First-principles data

BLYP run on ReMoO6 (space group P4/mmm) finished: computed band-gap energy = 0.00 eV
r²SCAN run on orthorhombic WO2 (space group Pbcn, orthorhombic) finished: optical reflectivity at a wavelength of 589 nm = 25.62 %, real part of the complex refractive index at 589 nm = 2.503, optical constant k at λ = 589 nm = 1.091, real part of the complex refractive index at 193 nm = 1.825, optical constant k at λ = 193 nm = 1.107
PET-MAD-S 1.6 (machine-learned potential) run on monoclinic MoTi3S6Se2 (space group C2/m, monoclinic) finished: volume = 19.7 Å^3/atom
PBEsol run on tetragonal Y5LiIn4 (space group P4/mmm, tetragonal) finished: average DOS within approximately ±0.2 eV of the Fermi level = 0.683 states/eV per atom
MACE-MPA-0 (machine-learned potential) run on orthorhombic Cu2FeSiSe4 (space group Pmn2_1, orthorhombic) (remark: not the ground state; without LO-TO splitting) finished: highest optical phonon frequency at Γ = 351 cm⁻¹
PBEsol+DMFT run on trigonal CaInVF6 (space group P312, trigonal) finished: largest screened d-shell local moment in the paramagnetic phase = 1.966 μ_B, maximum instantaneous local moment of a d shell = 2.081 μ_B
MACE-MPA-0 (machine-learned potential) run on orthorhombic Pt5Ni3 (space group Cmmm, orthorhombic) finished: incompressibility = 230 GPa
SevenNet-0 (machine-learned potential) run on tetragonal Zr4AuIn3 (space group P4/mmm, tetragonal) finished: isotropic shear modulus μ (Hill approximation) = 20.64 GPa, VRH Young's modulus = 58.06 GPa, C11 = 112.8 GPa, C12 = 94.26 GPa, C13 = 96.99 GPa, C33 = 133.1 GPa
PET-OMAD-S (machine-learned potential) run on rhombohedral BeCd3S2Se2 (space group R3m, rhombohedral) finished: C44 = 16.20 GPa, ν (Hill average) = 0.379, v_L (polycrystal) = 3.978 km/s, shear sound speed (polycrystalline) = 1.755 km/s, θ_D^el = 205.6 K
PBEsol run on trigonal ordered Mg0.5Cd0.25Zn0.25S (space group P3m1, trigonal) finished: volume = 22.2 Å^3/atom
MACE-MPA-0 (machine-learned potential) run on orthorhombic K2CdGe (space group Cmcm, orthorhombic), at 2 GPa finished: volume = 30.9 Å^3/atom
HSE06 run on triclinic Au2Mo2O7 (space group P-1, triclinic) (remark: without LO-TO splitting) finished: highest optical phonon frequency at Γ = 1075 cm⁻¹
PBEsol run on rhombohedral FeNi2Au (space group R-3m, rhombohedral) finished: average DOS within approximately ±0.2 eV of the Fermi level = 0.906 states/eV per atom, mean carrier speed at the Fermi energy = 3.645 10⁵ m/s, spin polarization near E_F = -63.21 %, maximum local spin moment = 2.707 μ_B, orbital moment of the most magnetic element = 0.060 μ_B
SG4 run on HgInN3O6 (space group R3) finished: computed band-gap energy = 1.14 eV
SevenNet-0 (machine-learned potential) run on orthorhombic NiCu5Pd3 (space group Imm2, orthorhombic) finished: incompressibility = 163 GPa
rVV10 run on orthorhombic C6H3I3 (space group P2_12_12_1, orthorhombic), at 4.5 GPa finished: computed band-gap energy = 2.34 eV
LDA+U run on monoclinic ZrGeO4 (space group Cm, monoclinic) finished: electron effective mass = 0.60 m0
PET-OMat-S (machine-learned potential) run on cubic AsS (space group Fm-3m, cubic) (remark: doubtful: it includes the strain energy of another functional's geometry) finished: ΔH_f = 0.25 eV per atom [lab value: As4S4 (realgar, P21/c): formation enthalpy = -33.533 kcal/mol (298 K)]
MACE-MPA-0 (machine-learned potential) run on tetragonal VMnFe (space group P4/nmm, tetragonal) (remark: without LO-TO splitting) finished: highest optical phonon frequency at Γ = 276 cm⁻¹
LDA run on La2Ir4GaSi3 (space group P-4m2) finished: ΔH_f = -0.99 eV per atom
optPBE-vdW run on tetragonal Ta2AuNiCu2In2 (space group P-4m2, tetragonal) finished: volume = 16.5 Å^3/atom
PBEsol+SOC run on tetragonal La2Pt5Si2 (space group P4/mmm, tetragonal), on the lattice of Y2Pt5Si2 (remark: doubtful) finished: average DOS within approximately ±0.2 eV of the Fermi level = 0.535 states/eV per atom
PBEsol+DMFT run on monoclinic CoCu5 (space group P2/m, monoclinic) finished: largest screened d-shell local moment in the paramagnetic phase = 0.963 μ_B, maximum instantaneous local moment of a d shell = 1.602 μ_B, effective mass enhancement = 2.376
PBEsol run on cubic ScCo2 (space group Fd-3m, cubic), on the lattice of UCo2 finished: mean nearest-neighbour (NN) spacing = 2.548 Å, average of the 16 shortest interatomic distances from the Sc site = 2.857 Å
PBEsol run on Mn3Cu (space group Pmmn), -2.25% uniaxial strain along [001], other dimensions held (remark: doubtful) finished: mean nearest-neighbour (NN) spacing = 2.415 Å, minimum first-shell distance around Mn = 2.414 Å, longest center-to-vertex distance in the Mn coordination polyhedron = 2.492 Å
EAM (force field) run on tetragonal Co4Cu3 (space group I4/mmm, tetragonal) finished: lowest optical-branch frequency at the BZ center (negative for an imaginary mode) = 77.63 cm⁻¹
PBEsol+D3(BJ) run on tetragonal Cs2AgPbBr5Cl (space group I4mm, tetragonal) finished: average DOS within approximately ±0.2 eV of the Fermi level = 0.143 states/eV per atom
PBEsol run on orthorhombic LaZn4Ga2 (space group Cmmm, orthorhombic) finished: average DOS within approximately ±0.2 eV of the Fermi level = 0.322 states/eV per atom, isotropic shear modulus μ (Hill approximation) = 41.21 GPa, VRH Young's modulus = 106.0 GPa, ν (Hill average) = 0.286, v_L (polycrystal) = 4.339 km/s, shear sound speed (polycrystalline) = 2.375 km/s
revTPSS run on K5PtAuO2 (space group P4/mmm) finished: ΔH_f = -0.63 eV per atom
r2SCAN+D4 run on trigonal Bi4As2Se3 (space group P-3m1, trigonal), +1.5% uniaxial strain along [1-100] finished: computed band-gap energy = 0.54 eV
PBEsol run on tetragonal Na2MnSnSe4 (space group I-4, tetragonal) finished: optical reflectivity at a wavelength of 589 nm = 24.13 %, real part of the complex refractive index at 589 nm = 2.837, optical constant k at λ = 589 nm = 0.484, real part of the complex refractive index at 193 nm = 1.850, optical constant k at λ = 193 nm = 1.706
LDA run on orthorhombic Zr2Cu3AgGe4 (space group C222, orthorhombic) finished: computed band-gap energy = 0.00 eV